{"formula": "Hf₂MgO₅", "sg": "Cmc2₁, No. 36", "case": "neutral Va_O (site 3 of 5), 32-atom cell, chemical potentials of the pure elements", "xc": "r2SCAN+rVV10", "formation energy [eV]": 6.98}
{"formula": "thortveitite-type O₇Sc₂Si₂", "xc": "HSE06", "calculated band gap [eV]": 6.37}
{"formula": "Al₄C₆Nb₃", "sg": "R3̄m, No. 166", "case": "neutral Al_Nb (site 1 of 2), 52 atoms per supercell", "xc": "r2SCAN+SOC", "density of states within about 0.4 eV of the Fermi level [states/eV per atom]": 0.218}
{"formula": "A15 PtTi₃", "case": "Ca_Pt, 1 out of 8", "xc": "r²SCAN", "lattice constant a [Å]": 5.080, "mean distance from the doped site to its 12 nearest neighbours [Å]": 3.006, "change in volume per atom [%]": 3.319}
{"formula": "AgBaMg", "sg": "I4/mmm, No. 139", "xc": "PBEsol", "volume [Å³ per atom]": 30.2}
{"formula": "Ba₂Co₂LaO₈Ta", "sg": "P4/mmm, No. 123", "xc": "N12-SX", "largest spin moment on one atom [μB]": 2.609}
{"formula": "epsilon-NTa", "sg": "P6̄2m, No. 189", "case": "Li_Ta (6-fold site), 1 out of 18", "xc": "r²SCAN", "remark": "doubtful", "substitution energy [eV]": 1.60}
{"formula": "B₂CY", "sg": "Pbam, No. 55", "xc": "HSE12s", "calculated band gap [eV]": 0.00}
{"formula": "CuAlSSe", "sg": "Cc", "xc": "HSE06", "calculated widest gap near the Fermi level [eV]": 2.699, "calculated gap between filled and empty levels [eV]": 2.699}
{"formula": "ClS₃Se₈Zr₆", "case": "two-dimensional crystal, large pair separation", "xc": "PBEsol", "lattice constant a [Å]": 12.74, "lattice constant b [Å]": 22.13, "height between the outermost atoms [Å]": 3.312, "shortest distance between the two Cl atoms [Å]": 7.360}
{"formula": "AsB₅N₄", "sg": "Imm2, No. 44", "xc": "HSE12s", "density of states within about 0.4 eV of the Fermi level [states/eV per atom]": 0.007}
{"formula": "CrRh3", "sg": "P-6m2", "case": "(11-20) surface, 6.6 Å film", "xc": "r2SCAN+rVV10", "remark": "doubtful", "net magnetic moment [μB per atom]": 0.45}
{"formula": "Rb4Cu3AuO8", "sg": "Cm", "xc": "HSE06", "remark": "doubtful: two programs disagree under PBEsol", "calculated band gap [eV]": 2.62}
{"formula": "Mo₄S₈Se₂Ti", "case": "two-dimensional crystal", "xc": "r2SCAN+SOC", "remark": "doubtful", "ionization potential [eV]": 5.91}
{"formula": "HfZrIr4", "sg": "F-43m", "xc": "PBEsol", "density of states within about 0.4 eV of the Fermi level [states/eV per atom]": 0.947, "shear modulus (Hill average) [GPa]": 139.9, "Young's modulus (Hill average) [GPa]": 358.8, "elastic constant C11 [GPa]": 421.2, "elastic constant C12 [GPa]": 201.6, "elastic constant C44 [GPa]": 164.4}
{"formula": "GaInSSe", "sg": "Pmn2₁, No. 31", "case": "(100)-oriented surface, 7.7 Å thick layer", "xc": "PBEsol", "ionization potential [eV]": 5.74}
{"formula": "AlPd₃", "sg": "I4/mcm, No. 140", "case": "neutral Cᵢ, 32-atom simulation cell, Al-rich chemical potentials", "xc": "PBEsol", "remark": "doubtful", "formation energy [eV]": 0.85}
{"formula": "AlInLa", "sg": "Pnma, No. 62", "xc": "r2SCAN+SOC", "density of states within about 0.4 eV of the Fermi level [states/eV per atom]": 0.639}
{"formula": "AgCs₂CuO₄", "sg": "Amm2, No. 38", "case": "(010)-oriented surface, 7.8 Å thick layer", "xc": "HISS", "remark": "doubtful: it includes the strain energy of another functional's geometry", "surface energy [J/m²]": 0.18}
{"formula": "AlN₂Ta", "sg": "P3m1, No. 156", "case": "(112̄0)-oriented surface, 7.8 Å thick layer", "xc": "r²SCAN", "work function [eV]": 3.39}
{"formula": "Na3Mn2SbO6", "sg": "C2/m", "case": "neutral Mn vacancy, 48-atom cell", "xc": "r²SCAN", "net spin moment of the cell [μB]": 3, "largest spin moment on one atom [μB]": 4.379}
{"formula": "Pt₄Ta₃", "case": "(110) slab, ca. 7 Å thick, outermost tantalum exchanged for niobium", "xc": "HSE06", "calculated band gap [eV]": 0.00}
{"formula": "AsCu₃S₄", "sg": "P4̄3m, No. 215", "case": "B_As, 1 out of 4", "xc": "r²SCAN", "density of states within about 0.4 eV of the Fermi level [states/eV per atom]": 0.448}
{"formula": "Be₂CdS₄Te₄Zn₅", "sg": "Cm, No. 8", "xc": "r²SCAN", "formation energy [eV per atom]": -0.70}